We ran PBEsol on rhombohedral LuTiN₂ in R3̄m (with the lattice vectors of YTiN₂) and found that its density of electronic states g(E) within roughly 0.2 eV on either side of the Fermi level is 0.350 states/eV per atom, its ⟨vF⟩ is 5.515 10⁵ m/s, its Drude ħω_p (rms average over x, y and z) is 5.337 eV, its intraband plasma energy for polarisation parallel to the basal plane is 5.280 eV, its c-axis unscreened plasma energy is 5.448 eV and its ρ × λ (directional average) is 10.58 10⁻¹⁶ Ω m².
We ran HSEsol on tetragonal PdCo₈ in I4/mmm (ε_biax = +2% in the (001) plane) (remark: doubtful: the cells may be in different spin or electronic states, so their differences needn't come from the stated change) and found that its density of electronic states g(E) within roughly 0.2 eV on either side of the Fermi level is 0.262 states/eV per atom, its electron spin polarization in an energy window around EF is -28.35 %, its highest spin magnetic moment among all atomic sites is 2.147 μB, its strain energy per atom is -6.352 meV per atom and its mean in-plane normal stress in the tension-positive convention is -1.355 GPa.
When LuNiZn4 in P-6m2 is calculated with WC, the density of electronic states g(E) within roughly 0.2 eV on either side of the Fermi level is 0.493 states/eV per atom.
When rhombohedral Ti₃C₂ in R3̄m is calculated with HISS+SOC, the density of electronic states g(E) within roughly 0.2 eV on either side of the Fermi level is 0.439 states/eV per atom.